Simulation summary

Task: estimate the LAK on r2SCAN geometries result for an O atom (bonded to 2 In and 2 Ga; 2.56 Å from the defect) at an O vacancy (charge +2; the missing O was bonded to 1 In, 2 Ga and 1 Zn; nearest metals Ga at 2.2 Å, Ga at 2.2 Å, In at 2.3 Å, Zn at 2.7 Å and In at 3.3 Å) in InGaZnO$_{4}$ with an amorphous structure (remark: such values missed their lab check; a learned potential made the glass; the sign means little, as η is near 1).
Answer: nuclear quadrupole coupling constant C_Q of ¹⁷O 1.37 MHz

Q: What does ωB97X-D3(BJ) give for an intermediate in the gas-phase exchange of ligands between AlH(CH₃)₂ and AlCl₃ to give AlH(CH₃)Cl and Al(CH₃)Cl₂ (singlet state, old and new bonds both present)?
A: The interatomic distance R(Al-C) for the bond cleaved during the reaction is 2.16 Å, the Mayer bond order of the reaction's scissile Al–C bond is 0.53, the interatomic distance R(Al-Cl) for the bond cleaved during the reaction is 2.23 Å, the Mayer bond order of the reaction's scissile Al–Cl bond is 0.73, the Al–Cl distance (bond formed in the reaction) is 2.31 Å and the bond order (Mayer) of the Al–Cl bond formed on going from reactants to products is 0.60.

Q: What does ωB97M-V//ωB97X-D3(BJ) give for the reaction Sn(OH)$_{2}$⁺(g) → Sn(OH)⁺(g) + OH(g) (remark: not checked against measurements)?
A: The dissociation energy at 0 K is 1.29 eV.

Task: estimate the RPBE on rescaled r2SCAN geometries result for a free-standing (110) slab, 2.95 nm thick, of rhodium aluminide (space group Pm$\bar{3}$m) (14-layer slab) (remark: this method missed its lab check on elements' work functions).
Answer: work function 4.75 eV